Ba2NiP (space group R3m, No. 160), neutral missing Ba atom (VBa) (site 2 of 2), 28-atom supercell, referenced to the pure elements by HSE06 (remark: doubtful: it includes the strain energy of another functional's geometry) → formation enthalpy 1.8 eV
Cd4Mg2SeTe5 (space group Pmm2, No. 25), neutral missing Mg atom (VMg) (site 1 of 2), 24-atom supercell, referenced to the pure elements by PBEsol (remark: doubtful) → formation enthalpy 3.7 eV
manganese(II) fluorosulfate (MnS2O6F2) (space group P-3, No. 147), neutral missing F atom (VF), 33-atom supercell, referenced to the pure elements by r2SCAN+rVV10 → formation enthalpy 3.6 eV
Ti3WRu4 (space group R-3m), neutral Ru-on-Ti antisite (site 2 of 2), 32-atom cell, from the pure elements by PBEsol → formation enthalpy 1.8 eV
CuHf4Zn3 (space group P4/mmm, No. 123), neutral missing Zn atom (VZn) (site 1 of 2), 32-atom supercell, referenced to the pure elements by r²SCAN → formation enthalpy 1.9 eV
Ti5Rh3 (space group P63/mcm), neutral Ti vacancy (8-fold site), 32-atom cell, Ti-rich by SCAN (remark: doubtful: it includes the strain energy of another functional's geometry) → formation enthalpy 1.4 eV
CaHf4S8 (space group R-3m, No. 166), neutral missing S atom (VS) (3-fold site), 26-atom supercell, referenced to the pure elements by PBEsol → formation enthalpy 4.1 eV
TiNbRu2 (space group P4/mmm), neutral Ti-on-Nb antisite, 32-atom cell, from the pure elements by LDA (remark: doubtful: it includes the strain energy of another functional's geometry) → formation enthalpy -1.1 eV
RhYZn (space group P31m, No. 157), neutral Rh-on-Y antisite defect (RhY), 27-atom supercell, referenced to the pure elements by LDA (remark: doubtful: it includes the strain energy of another functional's geometry) → formation enthalpy 3.2 eV
C3OSc8Se3 (space group R-3m, No. 166), neutral interstitial N atom (N(i)), 30-atom supercell, referenced to the pure elements by BEEF-vdW (remark: doubtful: it includes the strain energy of another functional's geometry) → formation enthalpy -3.1 eV
keatite (silica), neutral missing O atom (VO) (site 3 of 3), in the oxygen-rich limit, using a cell of 36 atoms by LDA (remark: doubtful: it includes the strain energy of another functional's geometry) → formation enthalpy 5.6 eV
Ba2Cu2SSe2 (space group C2/m, No. 12), neutral missing Se atom (VSe), 28-atom supercell, referenced to the pure elements by PBEsol → formation enthalpy 3.4 eV
Sr3Ag2 (space group R-3), neutral Ag vacancy, 30-atom cell, Ag-rich by vdW-DF-C09 (remark: doubtful: it includes the strain energy of another functional's geometry) → formation enthalpy 1.0 eV
Al3As3InP (space group Pmm2, No. 25), neutral P-on-In antisite defect (PIn), 32-atom supercell, referenced to the pure elements by PBEsol → formation enthalpy 2.0 eV
Ca2Pt4Si3Sn (space group P-4m2, No. 115), neutral missing Si atom (VSi) (4-fold site), 30-atom supercell, referenced to the pure elements by PBEsol → formation enthalpy 0.8 eV
MgS2Te2Zn3 (space group P3m1, No. 156), neutral missing Te atom (VTe) (site 1 of 4), 48-atom supercell, referenced to the pure elements by r²SCAN → formation enthalpy 3.3 eV
W3MoS3Te5 (space group P1), neutral H interstitial, 24-atom cell, from the pure elements by r2SCAN+rVV10 → formation enthalpy 0.8 eV
Pd3PtSr2 (space group R-3m, No. 166), neutral missing Pt atom (VPt), 24-atom supercell, referenced to the pure elements by PET-OMAD-S (machine-learned potential) → formation enthalpy 2.1 eV
Ru5Si3 (space group P63/mcm, No. 193), neutral Ru-on-Si antisite defect (RuSi), in the silicon-rich limit, using a cell of 32 atoms by r²SCAN → formation enthalpy 4.1 eV
HfPtGa6 (space group R-3m), neutral Pt vacancy, 32-atom cell, from the pure elements by MACE-MPA-0 (machine-learned potential) → formation enthalpy 2.3 eV
NbScSi (space group I4/mmm, No. 139), neutral Sc-on-Nb antisite defect (ScNb), 30-atom supercell, referenced to the pure elements by PBEsol → formation enthalpy 0.1 eV
Cd2SSe3Zn2 (space group P3m1, No. 156), neutral missing Zn atom (VZn) (next to 4 Se), 32-atom supercell, referenced to the pure elements by r2SCAN+D3(BJ)-ATM → formation enthalpy 3.8 eV
Ag5Pt4 (space group I4/mmm, No. 139), neutral Pt-on-Ag antisite defect (PtAg) (next to 6 Ag and 6 Pt), in the silver-rich limit, using a cell of 27 atoms by r2SCAN-L (remark: doubtful: it includes the strain energy of another functional's geometry) → formation enthalpy 0.1 eV
C3MoY3 (space group Cmcm, No. 63), neutral missing Y atom (VY) (site 1 of 2), 28-atom supercell, referenced to the pure elements by PBEsol → formation enthalpy 4.7 eV